Simulation summary

Sr3WN4 in Pmn21, Li on Sr's site, site 2a at 0 0.14 0 | r2SCAN with HSE06 band edges (remark: further charges may be stable) | emission linewidth at 300 K for electron capture by the 0 charge state: 0.38 eV
C₈H₇CoN₃O₂S₂(010) slab in P1̄, terminated by H (out of HN), with H, S, a half-occupied layer of C, H (out of CH₂), CHO (out of C₃HO), 2 C (out of C₃HO), N, CH (out of CH₂), a half-occupied layer of C, H, N (out of HN) and CS beneath, from the bulk band edges | HSE | conduction band minimum below the vacuum level: 3.09 eV